## Cu3Ag in Pmma
r2SCAN meta-GGA results
calculated energy band gap: 0.0 eV

## BiW2O2Cl8 in P-1
r2SCAN+U+rVV10 results
calculated energy band gap: 0.7 eV